DFT results

TASK run on Pt2Zr2MoWS12 (space group C2, no. 5) finished: magnetization M = 0.10 Bohr magnetons per atom
r²SCAN run on NiAu2 (space group C2/m, no. 12) finished: magnetization M = 0.21 Bohr magnetons per atom
r²SCAN+SOC run on CoCu5 (space group C2/m, no. 12), cell parameters taken from CoNi5 finished: magnetization M = 0.28 Bohr magnetons per atom
r²SCAN0 run on C6H18Cr2N12 (space group R-3, no. 148) finished: magnetization M = 0.16 Bohr magnetons per atom
WC run on PdCoFe4 (space group P4/mmm, no. 123) finished: magnetization M = 2.14 Bohr magnetons per atom
HSE06 run on Fe3GaTl2 (space group P4/mmm, no. 123) (remark: doubtful) finished: magnetization M = 1.37 Bohr magnetons per atom
r²SCAN run on NiIn2O4 spinel, ferromagnetic configuration finished: magnetization M = 0.29 Bohr magnetons per atom
PBEsol run on Co2Pt (space group C2/m, no. 12), spin-parallel state finished: magnetization M = 1.25 Bohr magnetons per atom
HLE17 run on CrSeBr (space group C2/m) finished: magnetization M = 1.00 Bohr magnetons per atom
HSE06 run on Mn3FeZn2Al2 (space group Fmmm, no. 69) finished: magnetization M = 1.84 Bohr magnetons per atom
r²SCAN run on Fe7Pb (space group I4/mmm, no. 139) finished: magnetization M = 2.25 Bohr magnetons per atom
r²SCAN+SOC run on cubic SrVO3 (space group Pm-3m) finished: magnetization M = 0.20 Bohr magnetons per atom
PBEsol run on NiRh7Pd2 (space group C2), +1.6% biaxial strain in the (001) plane, other dimensions held finished: magnetization M = 0.10 Bohr magnetons per atom
optB88-vdW run on Cu2TiO4 (space group Fd-3m, no. 227), cell parameters taken from Fe2TiO4 (remark: doubtful: the run may have ended in a false, metastable or unconverged electronic or spin state) finished: magnetization M = 0.00 Bohr magnetons per atom
HSE12s run on EuAg (space group Pnma) finished: magnetization M = 3.65 Bohr magnetons per atom
PBE+U run on EuCu4Al8 (space group I4/mmm) finished: magnetization M = 0.54 Bohr magnetons per atom